| formula | functional | remark | result |
|---|---|---|---|
| a single W adatom on one layer of pseudomorphic Ru on Mo(110) | transition-state theory on PBEsol | not checked against measurements; probably depends on the cell's size; the added element's arrangement is assumed; the prefactor is assumed, and may be tenfold off | rate per path of exchange with a surface atom (25 °C) 22000 s⁻¹; rate per path of exchange with a surface atom (100 °C) 1.4e+06 s⁻¹; rate per path of exchange with a surface atom (250 °C) 1.7e+08 s⁻¹; rate per path of exchange with a surface atom (400 °C) 2.5e+09 s⁻¹ |
| single adsorbed manganese atom on (0001)-oriented titanium strained 3% in biaxial tension | transition-state theory on PBEsol | not checked against measurements; functionals disagree on its spin; the prefactor is assumed, and may be tenfold off | rate per path of exchange with a surface atom (25 °C) 5e+06 s⁻¹; rate per path of exchange with a surface atom (100 °C) 6.9e+07 s⁻¹; rate per path of exchange with a surface atom (250 °C) 1.4e+09 s⁻¹; rate per path of exchange with a surface atom (400 °C) 7.3e+09 s⁻¹ |
| single Mn adatom on the Zn(0001) surface | transition-state theory on PBEsol with r2SCAN+rVV10's prefactor | the same calculation in r2SCAN+rVV10 missed its lab check on barriers; functionals disagree on its spin; the prefactor is assumed, and may be tenfold off | rate per path of exchange with a surface atom (25 °C) 1300 s⁻¹; rate per path of exchange with a surface atom (100 °C) 86000 s⁻¹; rate per path of exchange with a surface atom (250 °C) 1e+07 s⁻¹; rate per path of exchange with a surface atom (400 °C) 1.5e+08 s⁻¹ |
| W/Pt(2 ML)/Ir(111) (single adatom, pseudomorphic film) | transition-state theory on r2SCAN+rVV10 | not checked against measurements; the added element's arrangement is assumed; the prefactor is assumed, and may be tenfold off | rate per path of exchange with a surface atom (25 °C) 2.5 s⁻¹; rate per path of exchange with a surface atom (100 °C) 730 s⁻¹; rate per path of exchange with a surface atom (250 °C) 460000 s⁻¹; rate per path of exchange with a surface atom (400 °C) 1.6e+07 s⁻¹ |
| a single W adatom on Au(111) | transition-state theory on RPBE with r2SCAN+rVV10's prefactor | the same calculation in r2SCAN+rVV10 missed its lab check on barriers; the adatom is metastable, as it's lower once it enters or rearranges the surface; the prefactor is assumed, and may be tenfold off; only a scale, as the barrier is under 3 kT | rate per path of exchange with a surface atom (25 °C) 1.6e+11 s⁻¹; rate per path of exchange with a surface atom (100 °C) 2.7e+11 s⁻¹; rate per path of exchange with a surface atom (250 °C) 4.6e+11 s⁻¹; rate per path of exchange with a surface atom (400 °C) 6.3e+11 s⁻¹ |
| Ru/Ti(2 ML)/Ta(110) (single adatom, pseudomorphic film) | transition-state theory on PBEsol | not checked against measurements; the added element's arrangement is assumed; the prefactor is assumed, and may be tenfold off | rate per path of exchange with a surface atom (25 °C) 0.0064 s⁻¹; rate per path of exchange with a surface atom (100 °C) 5.8 s⁻¹; rate per path of exchange with a surface atom (250 °C) 14000 s⁻¹; rate per path of exchange with a surface atom (400 °C) 1e+06 s⁻¹ |
| single Fe adatom on the Ag(100) surface | transition-state theory on r2SCAN+rVV10 | this method missed its lab check on barriers; the prefactor is assumed, and may be tenfold off | rate per path of exchange with a surface atom (25 °C) 140000 s⁻¹; rate per path of exchange with a surface atom (100 °C) 4.4e+06 s⁻¹; rate per path of exchange with a surface atom (250 °C) 2.3e+08 s⁻¹; rate per path of exchange with a surface atom (400 °C) 2e+09 s⁻¹ |
| single W adatom on Pt(111) covered by one pseudomorphic Ru layer | transition-state theory on PBEsol | not checked against measurements; the adatom is metastable, as it's lower once it enters or rearranges the surface; the added element's arrangement is assumed; the prefactor is assumed, and may be tenfold off | rate per path of exchange with a surface atom (25 °C) 0.060 s⁻¹; rate per path of exchange with a surface atom (100 °C) 49 s⁻¹; rate per path of exchange with a surface atom (250 °C) 110000 s⁻¹; rate per path of exchange with a surface atom (400 °C) 8.7e+06 s⁻¹ |
| single adsorbed titanium atom on (110)-oriented copper strained 3% in biaxial tension | transition-state theory on RPBE with r2SCAN+rVV10's prefactor | not checked against measurements; the adatom is metastable, as it's lower once it enters or rearranges the surface; the prefactor is assumed, and may be tenfold off; only a scale, as the barrier is under 3 kT | rate per path of exchange with a surface atom (400 °C) 1.3e+11 s⁻¹ |
| Cu/Ni(2 ML)/Ru(0001) (single adatom, pseudomorphic film) | transition-state theory on PBEsol | not checked against measurements; the search for paths was incomplete; the adatom is metastable, as it's lower once it enters or rearranges the surface; a saddle lies slightly off the traced path; it's partly embedded in the top layer; the added element's arrangement is assumed; the prefactor is assumed, and may be tenfold off | rate per path of exchange with a surface atom (25 °C) 9.3e+09 s⁻¹; rate per path of exchange with a surface atom (100 °C) 3.2e+10 s⁻¹; rate per path of exchange with a surface atom (250 °C) 1.4e+11 s⁻¹ |
| isolated Co adatom on Al(111) with 25% Mo in the top layer | transition-state theory on PBEsol | not checked against measurements; the adatom is metastable, as it's lower once it enters or rearranges the surface; the adatom is partly embedded, or the surface buckles under it; functionals disagree on its spin; the added element's arrangement is assumed; the prefactor is assumed, and may be tenfold off | rate per path of exchange with a surface atom (25 °C) 1.3e+09 s⁻¹; rate per path of exchange with a surface atom (100 °C) 7.2e+09 s⁻¹; rate per path of exchange with a surface atom (250 °C) 5e+10 s⁻¹; rate per path of exchange with a surface atom (400 °C) 1.5e+11 s⁻¹ |
| a single Cr adatom on Fe(100) | transition-state theory on RPBE | the same calculation in r2SCAN+rVV10 missed its lab check on barriers; functionals disagree on its spin; the prefactor is assumed, and may be tenfold off | rate per path of exchange with a surface atom (25 °C) 390 s⁻¹; rate per path of exchange with a surface atom (100 °C) 34000 s⁻¹; rate per path of exchange with a surface atom (250 °C) 5.7e+06 s⁻¹; rate per path of exchange with a surface atom (400 °C) 9.6e+07 s⁻¹ |
| single Pb adatom on the Pd(100) surface | transition-state theory on RPBE with PBEsol's prefactor | the same calculation in r2SCAN+rVV10 missed its lab check on barriers; the slab's magnetism may be an artefact; the prefactor is assumed, and may be tenfold off | rate per path of exchange with a surface atom (25 °C) 0.00068 s⁻¹; rate per path of exchange with a surface atom (100 °C) 0.85 s⁻¹; rate per path of exchange with a surface atom (250 °C) 2900 s⁻¹; rate per path of exchange with a surface atom (400 °C) 270000 s⁻¹ |
| single V atom adsorbed on W(100) | transition-state theory on RPBE with r2SCAN+rVV10's prefactor | the same calculation in r2SCAN+rVV10 missed its lab check on barriers; the prefactor is assumed, and may be tenfold off | rate per path of exchange with a surface atom (25 °C) 3.3e-23 s⁻¹; rate per path of exchange with a surface atom (100 °C) 4.3e-16 s⁻¹; rate per path of exchange with a surface atom (250 °C) 5.5e-08 s⁻¹; rate per path of exchange with a surface atom (400 °C) 0.0017 s⁻¹ |
| a single Ir adatom on Zr(0001) | transition-state theory on r2SCAN+rVV10 with PBEsol's prefactor | this method missed its lab check on barriers; the adatom is metastable, as it's lower once it enters or rearranges the surface; probably depends on the cell's size; the slab's magnetism may be an artefact; the prefactor is assumed, and may be tenfold off | rate per path of exchange with a surface atom (25 °C) 3.4e-07 s⁻¹; rate per path of exchange with a surface atom (100 °C) 0.0021 s⁻¹; rate per path of exchange with a surface atom (250 °C) 45 s⁻¹; rate per path of exchange with a surface atom (400 °C) 11000 s⁻¹ |